BEEF-vdW on rescaled rev-vdW-DF2 geometries predicts that O in place of one Si atom 4.5 Å below the Si-terminated hexagonal MoSi2(10-11) surface (O shifts off the site during geometry optimization) (remark: the same calculation in rev-vdW-DF2 missed its lab check on pure metals) has a ΔE for host + H<sub>2</sub>O(g) → host with O replacing one Si + H<sub>2</sub>(g) + Si(s) of 3.22 eV.